crystal, space group, method, result
monoclinic LiNpClF4, C2/m, r2SCAN shifted to the HSE06 gap, long-wavelength refractive index 1.60; electronic dielectric constant 2.56; index of refraction at 589 nm 1.62; long-wavelength Δn 0.122; optical anisotropy Δn (589 nm) 0.137; Abbe coefficient 40
orthorhombic Sc2CoSn2, Ibam, r2SCAN, Sc-site Vzz 2.10 ×10²¹ V/m²; EFG asymmetry (Sc) 0.62; magnitude of the Sc quadrupole coupling constant 11.2 MHz; highest-frequency Sc NQR line 2.30 MHz; Co-site Vzz -2.56 ×10²¹ V/m²; EFG asymmetry (Co) 0.20
orthorhombic HfZr2Co, Pnma, r2SCAN, minimum Hf–Co interatomic distance 2.52 Å; minimum Zr–Co interatomic distance 2.55 Å
rhombohedral Mg3FeO6, R-3, r2SCAN+U, average Mg Bader charge 1.76 e; average Fe Bader charge 2.03 e; average O Bader charge -1.22 e
orthorhombic BaCuScTe2S, Cmcm, r2SCAN+rVV10 shifted to the HSE06 gap, calculated blueshift of the absorption onset from the bandgap 0.49 eV; direct optical absorption onset E_onset at 10 μm⁻¹ 2.40 eV; direct optical absorption coefficient α at λ = 589 nm 5.7 per μm; ideal solar cell efficiency for a 0.5 μm thick absorber with direct absorption only 18.4 %
orthorhombic V2Ir3Pt, Cmmm, r2SCAN, V-site Vzz 0.45 ×10²¹ V/m²; EFG asymmetry (V) 0.67; magnitude of the V quadrupole coupling constant 0.561 MHz; highest-frequency V NQR line 0.115 MHz
BaY2Te4, Cmcm, r2SCAN+rVV10, electron effective mass 0.44 mₑ
MgPaUO6, P-31c, r2SCAN, minimum Mg–O interatomic distance 2.11 Å; minimum U–O interatomic distance 2.15 Å; minimum Pa–O interatomic distance 2.20 Å
Tl3Pb2UTe6, C2/m, r2SCAN+rVV10 shifted to the HSE06 gap, calculated blueshift of the absorption onset from the bandgap 0.18 eV; direct optical absorption onset E_onset at 10 μm⁻¹ 1.05 eV; direct optical absorption coefficient α at λ = 589 nm 16 per μm; ideal solar cell efficiency for a 0.5 μm thick absorber with direct absorption only 22.1 %
Li3Ir2Ga3, R3m, r2SCAN, real part of the relative permittivity at 633 nm -9.4; ε2 at 633 nm 12
IrAu2Zn8, Immm, r2SCAN, calculated band gap including spin-orbit coupling 0.00 eV
monoclinic Tl4PuSe4, C2/m, r2SCAN+rVV10, ΔHf -0.86 eV per atom